DFT results

Compound; Case; Functional; Remark; Result
amorphous Al2O3 surface bearing 7.2 OH groups per nm²; reaction SiMe(NMe2)3 → SiMe(NMe2)2* + NMe2* (SiMe(NMe2)3 = tris(dimethylamino)(methyl)silane), surface cell area 1.11 nm², p = 10 Pa; transition-state theory on ωB97M-V//r2SCAN+rVV10; "r2SCAN+rVV10 missed its lab check on sticking probabilities; a lower path may exist; one patch of a glass that a learned potential made; the slab has a lower form; with estimated vibrations"; log10 of the rate constant of the reaction from the adsorbed state in s⁻¹ (250 °C) -5.6
W(110) (clean surface); "reaction [S]* + Hf(OtBu)4 → OtBu* + [S]Hf(OtBu)3* (Hf(OtBu)4 = tetrakis(tert-butoxo)hafnium) at a full inhibitor layer of butanethiol (bound by BuSH → C4H9* + S* + ½ H2; 2.7 per nm²), less one molecule per cell,, surface cell area 1.48 nm², p = 10 Pa"; transition-state theory on optB88-vdW//r2SCAN+rVV10; "not checked against measurements; from a constrained structure, not a true saddle; with estimated vibrations"; log10 of the rate constant of the reaction from the adsorbed state in s⁻¹ (250 °C) -1.9
amorphous Si3N4 surface with 4.3 NH2 nm⁻² and 4.3 NH nm⁻²; "reaction N-H* + MoO2Cl2 → N-MoO2Cl* + HCl at a full inhibitor layer of benzotriazole (bound by benzotriazole + NH2* → C6H4N3* + NH3; 3.4 per nm²), less one molecule per cell,, surface cell area 1.16 nm², p = 10 Pa"; transition-state theory on HSE06-D3(BJ)//r2SCAN+rVV10; "not checked against measurements; its edge-sharing tetrahedra may be unusually reactive; one patch of a glass that a learned potential made; the slab has a lower form; with estimated vibrations"; log10 of the rate constant of the reaction from the adsorbed state in s⁻¹ (400 °C) 1.8
amorphous Ta2O5 with 4.7 OH per nm²; "reaction [C4H9S]* + Ru(EtCp)2 → EtCp* + [C4H9S]Ru(EtCp) (Ru(EtCp)2 = bis(ethylcyclopentadienyl)ruthenium) at a full inhibitor layer of butanethiol (bound by BuSH + OH* → C4H9S* + H2O; 3.1 per nm²), 1.27 nm² cell, gas at 10 Pa"; transition-state theory on ωB97M-V//r2SCAN+rVV10; "not checked against measurements; from a constrained structure, not a true saddle; one patch of a glass that a learned potential made; the slab has a lower form; with estimated vibrations"; log10 of the rate constant of the reaction from the adsorbed state in s⁻¹ (250 °C) -18.5
amorphous SiO2 surface bearing 4.1 OH groups per nm²; "reaction Ru(C6H6)(chd) → Ru(C6H6)* + chd (Ru(C6H6)(chd) = (benzene)(1,3-cyclohexadiene)ruthenium) at a full inhibitor layer of bis(dimethylamino)dimethylsilane (bound by SiMe2(NMe2)2 + H* → SiC4H12N* + C2H7N; 2.1 per nm²), surface cell area 1.45 nm², p = 10 Pa"; transition-state theory on rev-vdW-DF2//r2SCAN+rVV10; "not checked against measurements; from a constrained structure, not a true saddle; includes a rearrangement of the surface; one patch of a glass that a learned potential made; the constraint may raise the top; the products lie above the transition state; the slab has a lower form; with estimated vibrations"; log10 of the rate constant of the reaction from the adsorbed state in s⁻¹ (250 °C) -21.7
bare Ru(0001); "reaction [C6H13S]* + Ru(EtCp)2 → EtCp* + [C6H13S]Ru(EtCp) (Ru(EtCp)2 = bis(ethylcyclopentadienyl)ruthenium) at a full inhibitor layer of hexanethiol (bound by HexSH → C6H13S* + ½ H2; 5.7 per nm²), 1.57 nm² cell, gas at 10 Pa"; transition-state theory on optB88-vdW//r2SCAN+rVV10; "not checked against measurements; an inhibitor lifts off the surface, over an unknown barrier; from a constrained structure, not a true saddle; with estimated vibrations"; log10 of the rate constant of the reaction from the adsorbed state in s⁻¹ (250 °C) -53.8
amorphous TiO2 surface bearing 4.1 OH groups per nm²; "reaction O-H* + Ru(EtCp)2 → O-Ru(EtCp)* + EtCpH (Ru(EtCp)2 = bis(ethylcyclopentadienyl)ruthenium) at a full inhibitor layer of butylphosphonic acid (bound by BuPO3H2 + OH* → PC4H10O3* + H2O; 3.4 per nm²), surface cell area 1.46 nm², p = 10 Pa"; transition-state theory on rev-vdW-DF2//r2SCAN+rVV10; "not checked against measurements; from a constrained structure, not a true saddle; its electronic state is in doubt; one patch of a glass that a learned potential made; with estimated vibrations"; log10 of the rate constant of the reaction from the adsorbed state in s⁻¹ (250 °C) -74.1
clean TiN(100); reaction butanal → C4H8O* (in which its C bonds to the surface's N), surface cell area 1.16 nm², p = 10 Pa; transition-state theory on optB88-vdW//r2SCAN+rVV10; "r2SCAN+rVV10 missed its lab check on sticking probabilities; the path was followed in a higher electronic state; with estimated vibrations"; log10 of the rate constant of the reaction from the adsorbed state in s⁻¹ (250 °C) 7.7
amorphous HfO2 surface bearing 6.7 OH groups per nm²; "reaction [C6H5S]* + HfCp(NMe2)3 → NMe2* + [C6H5S]Hf(C5H5)(NMe2)2 (HfCp(NMe2)3 = (cyclopentadienyl)tris(dimethylamido)hafnium) at a full inhibitor layer of benzenethiol (bound by PhSH + OH* → C6H5S* + H2O; 4.2 per nm²), less one molecule per cell,, surface cell area 1.19 nm², p = 10 Pa"; transition-state theory on optB88-vdW//r2SCAN+rVV10; "not checked against measurements; from a constrained structure, not a true saddle; one patch of a glass that a learned potential made; with estimated vibrations"; log10 of the rate constant of the reaction from the adsorbed state in s⁻¹ (250 °C) -7.6